Simulation summary

Crystal & System & Theory & Remark & Result \\
\hline
Ni–Os pair (neutral atoms, isolated) & state: lowest found, energy reference: free atoms & scalar-relativistic MP2 & not checked against measurements; lacks spin-orbit coupling, which matters here; far from CCSD(T), as second order isn't enough & pair potential V(r) at r = 1.4 Å 15.54 eV; pair potential V(r) at r = 1.5 Å 7.917 eV \\
Al–In pair (neutral atoms, isolated) & state: lowest found, energy reference: free atoms & scalar-relativistic MP2 & not checked against measurements & pair potential V(r) at r = 1.1 Å 68.05 eV; pair potential V(r) at r = 1.2 Å 44.60 eV; pair potential V(r) at r = 1.3 Å 29.84 eV; pair potential V(r) at r = 1.4 Å 20.21 eV; pair potential V(r) at r = 1.5 Å 13.73 eV; pair potential V(r) at r = 1.6 Å 9.269 eV \\
Ar–Sn pair (neutral atoms, isolated) & state: lowest found, energy reference: free atoms & scalar-relativistic ωB97M-V & not checked against measurements & pair potential V(r) at r = 0.6 Å 960.5 eV; pair potential V(r) at r = 0.7 Å 569.6 eV; pair potential V(r) at r = 0.8 Å 349.3 eV; pair potential V(r) at r = 0.9 Å 225.2 eV; pair potential V(r) at r = 1 Å 151.2 eV; pair potential V(r) at r = 1.1 Å 103.9 eV \\
Sb–Te pair (neutral atoms, isolated) & state: lowest found, energy reference: free atoms & scalar-relativistic Hartree-Fock & not checked against measurements & pair potential V(r) at r = 0.8 Å 779.3 eV; pair potential V(r) at r = 0.9 Å 498.7 eV; pair potential V(r) at r = 1 Å 317.5 eV; pair potential V(r) at r = 1.1 Å 204.9 eV; pair potential V(r) at r = 1.2 Å 135.0 eV; pair potential V(r) at r = 1.3 Å 90.74 eV \\
He–Ba pair (neutral atoms, isolated) & state: lowest found, energy reference: free atoms & scalar-relativistic CCSD(T) & not checked against measurements & pair potential V(r) at r = 0.35 Å 673.8 eV; pair potential V(r) at r = 0.4 Å 490.1 eV; pair potential V(r) at r = 0.45 Å 368.5 eV; pair potential V(r) at r = 0.5 Å 283.4 eV; pair potential V(r) at r = 0.6 Å 173.6 eV; pair potential V(r) at r = 0.7 Å 109.1 eV \\
an isolated pair of neutral Kr and Tc atoms & lowest electronic state found, relative to the separate atoms & scalar-relativistic PBE0 & not checked against measurements & pair potential V(r) at r = 2.2 Å 1.777 eV; pair potential V(r) at r = 2.4 Å 0.854 eV; pair potential V(r) at r = 2.6 Å 0.422 eV; pair potential V(r) at r = 2.8 Å 0.214 eV; pair potential V(r) at r = 3 Å 0.110 eV \\
Si–Zr pair (neutral atoms, isolated) & state: lowest found, energy reference: free atoms & scalar-relativistic ωB97M-V & not checked against measurements & pair potential V(r) at r = 1.1 Å 71.35 eV; pair potential V(r) at r = 1.2 Å 46.01 eV; pair potential V(r) at r = 1.3 Å 29.26 eV; pair potential V(r) at r = 1.4 Å 18.31 eV; pair potential V(r) at r = 1.5 Å 11.08 eV; pair potential V(r) at r = 1.6 Å 6.419 eV \\
an isolated pair of neutral Ge and Tl atoms & lowest electronic state found, relative to the separate atoms & scalar-relativistic LDA & not checked against measurements; lacks spin-orbit coupling, which matters here & pair potential V(r) at r = 1.8 Å 3.627 eV; pair potential V(r) at r = 2 Å -0.018 eV; pair potential V(r) at r = 2.2 Å -1.685 eV; pair potential V(r) at r = 2.4 Å -2.465 eV \\
C–La pair (neutral atoms, isolated) & state: lowest found, energy reference: free atoms & scalar-relativistic ωB97M-V & not checked against measurements & pair potential V(r) at r = 1 Å 56.02 eV; pair potential V(r) at r = 1.1 Å 32.63 eV; pair potential V(r) at r = 1.2 Å 17.59 eV; pair potential V(r) at r = 1.3 Å 8.201 eV; pair potential V(r) at r = 1.4 Å 2.475 eV; pair potential V(r) at r = 1.5 Å -0.985 eV \\
an isolated pair of neutral K and Pt atoms & lowest electronic state found, relative to the separate atoms & scalar-relativistic ωB97M-V & not checked against measurements & pair potential V(r) at r = 0.3 Å 8506.1 eV; pair potential V(r) at r = 0.35 Å 5712.4 eV; pair potential V(r) at r = 0.4 Å 3944.6 eV; pair potential V(r) at r = 0.45 Å 2783.7 eV; pair potential V(r) at r = 0.5 Å 2013.3 eV; pair potential V(r) at r = 0.6 Å 1125.3 eV \\
an isolated pair of neutral Zr and Ba atoms & lowest electronic state found, relative to the separate atoms & scalar-relativistic r2SCAN & not checked against measurements & pair potential V(r) at r = 0.8 Å 636.6 eV; pair potential V(r) at r = 0.9 Å 409.8 eV; pair potential V(r) at r = 1 Å 273.1 eV \\
Co–Os pair (neutral atoms, isolated) & state: lowest found, energy reference: free atoms & scalar-relativistic ωB97M-V & not checked against measurements; lacks spin-orbit coupling, which matters here & pair potential V(r) at r = 1.6 Å 5.355 eV; pair potential V(r) at r = 1.8 Å 0.777 eV; pair potential V(r) at r = 2 Å -0.731 eV \\
Mn–Re pair (neutral atoms, isolated) & state: lowest found, energy reference: free atoms & scalar-relativistic LDA & not checked against measurements; lacks spin-orbit coupling, which matters here & pair potential V(r) at r = 1 Å 122.6 eV; pair potential V(r) at r = 1.1 Å 69.81 eV; pair potential V(r) at r = 1.2 Å 38.26 eV; pair potential V(r) at r = 1.3 Å 19.40 eV; pair potential V(r) at r = 1.4 Å 8.440 eV; pair potential V(r) at r = 1.5 Å 2.278 eV \\
N–Bi pair (neutral atoms, isolated) & state: lowest found, energy reference: free atoms & scalar-relativistic CCSD(T) & not checked against measurements & pair potential V(r) at r = 0.3 Å 3732.7 eV; pair potential V(r) at r = 0.35 Å 2527.8 eV; pair potential V(r) at r = 0.4 Å 1779.7 eV; pair potential V(r) at r = 0.45 Å 1290.2 eV; pair potential V(r) at r = 0.5 Å 953.3 eV; pair potential V(r) at r = 0.6 Å 539.4 eV \\
an isolated pair of neutral Ru and Pt atoms & lowest electronic state found, relative to the separate atoms & scalar-relativistic ωB97M-V & not checked against measurements & pair potential V(r) at r = 0.4 Å 7765.1 eV; pair potential V(r) at r = 0.45 Å 5389.4 eV; pair potential V(r) at r = 0.5 Å 3828.1 eV; pair potential V(r) at r = 0.6 Å 2084.0 eV; pair potential V(r) at r = 0.7 Å 1200.0 eV; pair potential V(r) at r = 0.8 Å 700.2 eV \\
Br–Bi pair (neutral atoms, isolated) & state: lowest found, energy reference: free atoms & scalar-relativistic Hartree-Fock & not checked against measurements; lacks spin-orbit coupling, which matters here & pair potential V(r) at r = 1.8 Å 10.09 eV; pair potential V(r) at r = 2 Å 3.275 eV; pair potential V(r) at r = 2.2 Å 0.190 eV; pair potential V(r) at r = 2.4 Å -1.026 eV \\
Cd–Tl pair (neutral atoms, isolated) & state: lowest found, energy reference: free atoms & scalar-relativistic CCSD(T) & not checked against measurements & pair potential V(r) at r = 0.9 Å 521.1 eV; pair potential V(r) at r = 1 Å 333.8 eV; pair potential V(r) at r = 1.1 Å 218.2 eV \\
Ne–Cl pair (neutral atoms, isolated) & state: lowest found, energy reference: free atoms & scalar-relativistic r2SCAN & not checked against measurements & pair potential V(r) at r = 0.125 Å 8771.9 eV; pair potential V(r) at r = 0.15 Å 6468.1 eV; pair potential V(r) at r = 0.2 Å 3812.0 eV; pair potential V(r) at r = 0.25 Å 2398.1 eV; pair potential V(r) at r = 0.3 Å 1594.2 eV; pair potential V(r) at r = 0.35 Å 1116.5 eV \\
Al–K pair (neutral atoms, isolated) & state: lowest found, energy reference: free atoms & scalar-relativistic MP2 & not checked against measurements & pair potential V(r) at r = 0.9 Å 114.1 eV; pair potential V(r) at r = 1 Å 80.27 eV; pair potential V(r) at r = 1.1 Å 54.91 eV; pair potential V(r) at r = 1.2 Å 37.41 eV; pair potential V(r) at r = 1.3 Å 25.71 eV; pair potential V(r) at r = 1.4 Å 17.97 eV \\
Fe–Hg pair (neutral atoms, isolated) & state: lowest found, energy reference: free atoms & scalar-relativistic CCSD(T) & not checked against measurements & pair potential V(r) at r = 1.5 Å 23.51 eV; pair potential V(r) at r = 1.8 Å 7.126 eV; pair potential V(r) at r = 2.6 Å 0.304 eV \\
O–Sr pair (neutral atoms, isolated) & state: lowest found, energy reference: free atoms & scalar-relativistic MP2 & not checked against measurements & pair potential V(r) at r = 1.6 Å -2.769 eV \\
Cu–Br pair (neutral atoms, isolated) & state: lowest found, energy reference: free atoms & scalar-relativistic Hartree-Fock & not checked against measurements & pair potential V(r) at r = 1.2 Å 39.36 eV; pair potential V(r) at r = 1.3 Å 24.57 eV; pair potential V(r) at r = 1.4 Å 15.01 eV; pair potential V(r) at r = 1.5 Å 8.732 eV; pair potential V(r) at r = 1.6 Å 4.609 eV; pair potential V(r) at r = 1.8 Å 0.182 eV \\
K–Mn pair (neutral atoms, isolated) & state: lowest found, energy reference: free atoms & scalar-relativistic CCSD(T) & not checked against measurements & pair potential V(r) at r = 0.2 Å 9065.8 eV; pair potential V(r) at r = 0.25 Å 5673.1 eV; pair potential V(r) at r = 0.3 Å 3706.1 eV; pair potential V(r) at r = 0.35 Å 2493.7 eV; pair potential V(r) at r = 0.4 Å 1733.0 eV; pair potential V(r) at r = 0.45 Å 1248.2 eV \\
H–In pair (neutral atoms, isolated) & state: lowest found, energy reference: free atoms & scalar-relativistic r2SCAN & not checked against measurements & pair potential V(r) at r = 0.6 Å 64.43 eV; pair potential V(r) at r = 0.7 Å 38.69 eV; pair potential V(r) at r = 0.8 Å 23.95 eV; pair potential V(r) at r = 0.9 Å 14.61 eV; pair potential V(r) at r = 1 Å 8.506 eV; pair potential V(r) at r = 1.1 Å 4.450 eV \\
Li–Co pair (neutral atoms, isolated) & state: lowest found, energy reference: free atoms & scalar-relativistic CCSD(T) & not checked against measurements; less sure, as one determinant describes the pair poorly & pair potential V(r) at r = 1.2 Å 5.232 eV \\
Ni–Kr pair (neutral atoms, isolated) & state: lowest found, energy reference: free atoms & scalar-relativistic LDA & not checked against measurements & pair potential V(r) at r = 0.25 Å 10260.4 eV; pair potential V(r) at r = 0.3 Å 6776.7 eV; pair potential V(r) at r = 0.35 Å 4474.4 eV; pair potential V(r) at r = 0.4 Å 3077.3 eV; pair potential V(r) at r = 0.45 Å 2205.1 eV; pair potential V(r) at r = 0.5 Å 1611.3 eV \\
an isolated pair of neutral V and Os atoms & lowest electronic state found, relative to the separate atoms & scalar-relativistic r2SCAN & not checked against measurements; r2SCAN's free V atom has a configuration that isn't the lowest in CCSD(T); lacks spin-orbit coupling, which matters here & pair potential V(r) at r = 1.6 Å -1.100 eV; pair potential V(r) at r = 1.8 Å -3.742 eV \\
an isolated pair of neutral Cu and Nb atoms & lowest electronic state found, relative to the separate atoms & scalar-relativistic MP2 & not checked against measurements & pair potential V(r) at r = 2 Å -0.399 eV; pair potential V(r) at r = 2.2 Å -1.305 eV \\
Si–Sn pair (neutral atoms, isolated) & state: lowest found, energy reference: free atoms & scalar-relativistic ωB97M-V & not checked against measurements; the basis may hold a barely bound electron too tightly & pair potential V(r) at r = 0.45 Å 1772.5 eV \\
an isolated pair of neutral Si and Te atoms & lowest electronic state found, relative to the separate atoms & scalar-relativistic MP2 & not checked against measurements & pair potential V(r) at r = 0.6 Å 807.0 eV; pair potential V(r) at r = 0.7 Å 492.7 eV; pair potential V(r) at r = 0.8 Å 300.4 eV; pair potential V(r) at r = 0.9 Å 188.3 eV; pair potential V(r) at r = 1 Å 122.3 eV; pair potential V(r) at r = 1.1 Å 81.58 eV \\
an isolated pair of neutral Ti and Rb atoms & lowest electronic state found, relative to the separate atoms & scalar-relativistic MP2 & not checked against measurements & pair potential V(r) at r = 0.4 Å 2721.5 eV; pair potential V(r) at r = 0.45 Å 1920.0 eV; pair potential V(r) at r = 0.5 Å 1401.4 eV; pair potential V(r) at r = 0.6 Å 812.6 eV; pair potential V(r) at r = 0.7 Å 501.8 eV; pair potential V(r) at r = 0.8 Å 317.2 eV \\
an isolated pair of neutral Se and Pb atoms & lowest electronic state found, relative to the separate atoms & scalar-relativistic PBE0 & not checked against measurements; lacks spin-orbit coupling, which matters here & pair potential V(r) at r = 1.8 Å 3.407 eV; pair potential V(r) at r = 2 Å -1.791 eV; pair potential V(r) at r = 2.2 Å -3.818 eV \\